First-principles data

| Crystal | Space group | Case | Method | r²SCAN adsorption energy of F [eV] |
|---|---|---|---|---|
| NbSi<sub>2</sub> | C222 | (312) surface plane, slab: large | DFT-r2SCAN | -1.93 |
| hexagonal Fe<sub>2</sub>P | - | (11-21) surface plane, slab: large | DFT-r2SCAN | -0.64 |
| Co<sub>5</sub>Au<sub>2</sub>Al<sub>6</sub> | R-3m | (0001) surface plane | DFT-r2SCAN | -0.53 |
| Ni<sub>3</sub>Sb | I4/mmm | (114) surface plane | DFT-r2SCAN | -0.59 |